DFT results

Q: What does GGA-PBEsol give for NaCl-type thorium monophosphide?
A: The magnetic moment is 0.00 μB per atom.

Task: estimate the HSE result for Ca2Fe7O11 in C2/m.
Answer: volume 10.6 Å³ per atom